Simulation summary

When B2 PdAl ((110) biaxial strain, ε = +1%) is calculated with MEAM (force field), the cell volume per atom is 13.4 Å³ per atom.